First-principles data

## amorphous SiO$_{2}$ with 4.1 OH/nm², reaction hexyne → C6H10(HO)* (in which the surface's Si-O bond parts, with what it took from the surface in brackets; hexyne = 3-hexyne), simulation cell cross-section 1.45 nm²
optB88-vdW//r2SCAN+rVV10 results
remark: r2SCAN+rVV10 missed its lab check on barriers; one patch of a glass that a learned potential made; the slab has a lower form
ΔE‡ (from the adsorbed state): 2.02 eV
apparent barrier (transition state vs. separated reactants): 1.01 eV

## otherwise H-covered Si(110), reaction Al(CH3)3(g) → Al(CH3)2* + CH3* (dissociative adsorption) at two bonded surface atoms (bare Si and bare Si), 1.25 nm² cell
r2SCAN+rVV10 results
remark: this method missed its lab check on barriers; a barrierless path may exist; the saddle may be that of another motion
transition-state energy relative to the adsorbed state: 0.02 eV
apparent activation energy (TS relative to the separated reactants): -0.80 eV
activation energy for the back reaction: 1.87 eV